formula  space group  case  theory  remark  result
cubic yttrium(III) oxide  -  Y-site Hf neighboring O-site F, lowest-energy structure taken separately for each charge  HSE06  not checked against measurements  ΔE<sub>f</sub> (q = 0) at a hydrostatic volume change ΔV/V<sub>0</sub> = -1.5% -33 meV; ΔE<sub>f</sub> (q = 0) at a hydrostatic volume change ΔV/V<sub>0</sub> = +1.5% 30 meV; formation energy shift for q = 0 under -2% in-plane biaxial strain on (001), energetically preferred orientation -54 meV; formation energy shift for q = 0 under +2% in-plane biaxial strain on (001), energetically preferred orientation 7 meV; strain-induced shift in formation energy for the lowest-energy defect orientation, uniaxial stress along [110], -1% strain, q = 0 -32 meV; strain-induced shift in formation energy for the lowest-energy defect orientation, uniaxial stress along [110], +1% strain, q = 0 -7 meV
baddeleyite-type hafnium dioxide  -  O vacancy defect neighboring O-site C, 4-fold Hf-coordinated O site (mean distance 2.20 Å) and 3-fold Hf-coordinated O site (mean distance 2.08 Å), total magnetic moment 0 μB for q = +2 and 1 μB for q = +1, metastable configuration for q = +1  HISS  it has rearranged away from the named sites; one charge is never the lowest (negative U); this method missed its lab check  (2+/+) double donor level above the valence band 5.13 eV; (2+/+) double donor level below the conduction band 1.44 eV
monoclinic gallia  -  Ga-site Zn neighboring Ga-site Sn, lowest-energy structure taken separately for each charge  HSE06  the supercell may bias an open shell's anisotropy; not checked against measurements  shift of the defect formation energy on -1.5% hydrostatic volume change, q = +1, Fermi level pinned at the valence band maximum 166 meV; shift of the defect formation energy on +1.5% hydrostatic volume change, q = +1, Fermi level pinned at the valence band maximum -165 meV; formation enthalpy change of the defect in charge state +1 with -2% equibiaxial strain in the (001) plane, Fermi energy at the valence-band edge 293 meV; strain-induced shift in formation energy for charge state q = +1 with E<sub>F</sub> at the valence band maximum, uniaxial stress along [100], ε = -1% 18 meV; strain-induced shift in formation energy for charge state q = +1 with E<sub>F</sub> at the valence band maximum, uniaxial stress along [100], ε = +1% -16 meV
otherwise H-terminated Si(001)-(2×1) with nonrebonded SB steps  -  reaction BH2* + H* → BH* + H2(g) (elimination from an adsorbed fragment; the group's H leaves with the other site's H) at two neighbouring atoms of a step's edge (Si-BH2 and Si-H), in-plane supercell area 4.73 nm²  transition-state theory on HSE06-D3(BJ)//r2SCAN+rVV10  not checked against measurements; a spin crossing wasn't calculated  log k (base 10, s⁻¹), 400 °C -5.8; log k (base 10, s⁻¹), 600 °C -1.5; log k (base 10, s⁻¹), 800 °C 1.3; log k (base 10, s⁻¹), 1000 °C 3.2
gas-phase dissociative ionization e⁻ + Ti(NHMe)(NMe2)3 → Ti(NHMe)(NMe2)2⁺ + NMe2 + 2 e⁻  -  -  ωB97M-V//ωB97X-D3(BJ)  not checked against measurements  0 K thermochemical threshold energy 9.05 eV
lone Ir adatom at a square-microfaceted A step on Pt(111)  -  -  r2SCAN+rVV10  this method missed its lab check on metal adatoms; functionals disagree on its spin; the slab's magnetism may be an artefact  adsorption energy at the step foot, relative to the free atom (negative = bound) -6.228 eV
hydrogenated amorphous silicon carbide (a-SiC:H, 42 at.% H, Si<sub>40</sub>C<sub>44</sub>H<sub>60</sub> cell)  -  reaction Si-Si + H2S → Si-SH + H-Si of one molecule with one Si-Si bond, at the bond site of the lowest-energy saddle point identified  PBE0-D3(BJ) on r2SCAN+rVV10 geometries  barely checked against measurements; the glass is a bond-switching model; probably about 0.2 eV too low, to judge by coupled cluster on molecules  reaction barrier measured from the molecule's most stable state beside the bond 1.27 eV
breaking of the Si-N bond by HF<sub>2</sub>⁻(aq) in SiN_x modeled as the cluster SiF<sub>3</sub>-N(SiH<sub>3</sub>)<sub>2</sub>  -  2 added explicit waters, c(etchant) = 1 mol/L, along the associative path  PBE0-D3(BJ)/SMD//B3LYP-D4  this method missed its lab check  G(reactant complex) − G(separated reactants) at 25 °C 27.0 kJ mol⁻¹; Gibbs energy of activation for TS1 measured from the separated reactants (Si-F formation and H transfer, 25 °C) 30.3 kJ mol⁻¹; ΔG(INT1, adduct) at 25 °C relative to separated reactants -16.1 kJ mol⁻¹; ΔG(TS2, Si–F formation + H transfer) vs. separated reactants at 25 °C 15.1 kJ mol⁻¹; ΔG of the second intermediate vs. separated reactants (adduct, 25 °C) 11.8 kJ mol⁻¹; relative free energy of TS3 (2 H transfers, 25 °C, isolated reactants = 0) 28.4 kJ mol⁻¹
Ga dangling bond (backed by three N) after F addition, near the HfO<sub>2</sub>/GaN(0001) interface  -  0.7 Å inside GaN from interface 1, HfO<sub>2</sub>/GaN on the (0001) Ga face  HISS  one site in one model; the site was built around H, so may be tight; a lower structure may be missing; the passivant also bonds to other atoms; not checked against measurements  ΔE<sub>rxn</sub> for passivation at E<sub>F</sub> = (E<sub>C</sub> + E<sub>V</sub>)/2 of GaN (molecular F<sub>2</sub> reservoir, negative = exothermic) -4.00 eV; passivation reaction energy (negative if exothermic) from HF, releasing 1/2 H<sub>2</sub>, Fermi level at mid-gap of GaN -0.96 eV
4H-SiC(0001) slab whose top Si atoms each carry one OH  -  ordered monolayer of the silanetriol C11H27NO3Si (O-H* + R-Si(OH)3 → O-Si(OH)2R* + H2O, R = 11-aminoundecyl), 3.49 molecules/nm², 2 per cell  rev-vdW-DF2  this kind of calculation missed its lab check; on the hexagonally stacked one of this polytype's two terraces; such changes were mostly too negative; the silanes aren't cross-linked; the uncoated slab has two close forms, which differ in work function  work function change upon coating (vacuum level shift, no band bending) 0.30 eV
initially bare α-Al2O3(0001), after replacing 2.9 O per nm² by 2 Cl each  -  removal of one surface atom as AlCl3(g), 1.37 nm² cell  RPBE//r2SCAN+rVV10  not checked against measurements; a rebuilt layer, which a real surface needn't reach; an upper bound  ΔE<sub>removal</sub> at the most favorable site found, with any ligands drawn from the surface 3.56 eV
ordered inverse spinel dizinc stannate  #91  Co interstitial  r2SCAN with HSE06 band edges  a lower state may be missing; less sure for a partly filled d or f shell; a charge may not be stable; an unsure finite-size correction; the carriers may be the host's own; the host's gap may be too narrow; the guest may have taken a host atom's site  (4+/3+) transition level above the valence band 0.21 eV; (4+/3+) transition level below the conduction band 3.06 eV
additional cobalt atom in the amorphous Ge<sub>2</sub>As<sub>3</sub>Se<sub>5</sub> matrix  -  charge state q = 0, arithmetic mean over cells  r2SCAN  a learned potential made the glass; charge or spin leaves the guest in some cells; an electronic state is unsure  Co Bader charge, transition-state configuration of migration 0.49 e; M<sub>tot</sub> at the migration TS 2 Bohr magnetons; shortest interatomic distance to Co at the migration transition state 2.33 angstrom; host strain energy at the saddle point of the hop 1.30 eV
fluorine-assisted abstraction H<sub>2</sub>O* + F* → HF* + OH* on Mo(321) precovered with 10.8 F per nm²  -  slab cell with a surface area of 1.11 nm²  rev-vdW-DF2  this method missed its lab check on clean surfaces' barriers  E<sub>a</sub> relative to separately adsorbed reactants 0.26 eV; reverse reaction barrier with respect to separately adsorbed products 0.37 eV
reaction Si2Cl6* → 2 SiCl3* on Si-terminated PtSi(011) (axes b < a < c) precovered with 3.8 CH3 per nm²  -  slab cell with a surface area of 1.58 nm²  r2SCAN+rVV10//rev-vdW-DF2  the same calculation in rev-vdW-DF2 missed its lab check on clean surfaces' barriers; the path may rise further; only an estimate, as no saddle converged; further bonds break past the saddle  transition-state energy relative to the adsorbed reactant 0.49 eV; saddle-point energy with respect to the gaseous reactant -0.15 eV
amorphous In-Ga mixed oxide with a molar In-to-Ga ratio of 1:2  -  O atom (neighbours Ga at 1.84 Å (which has 5 O), Ga at 1.94 Å (5 O), Ga at 2.16 Å (4 O); 2.45 Å from the defect) at an O vacancy holding two H (charge 0; as two H on metals; the missing O was bonded to 3 Ga; nearest metals Ga at 1.9 Å, Ga at 2.3 Å, Ga at 2.7 Å, Ga at 3.0 Å and Ga at 3.3 Å)  LAK ΔSCF on r2SCAN geometries  not checked against measurements; a learned potential made the glass; includes a lasting rearrangement of the glass  E<sub>B</sub>(O 1s) − ⟨E<sub>B</sub>(O 1s, defect-free film)⟩ -0.39 eV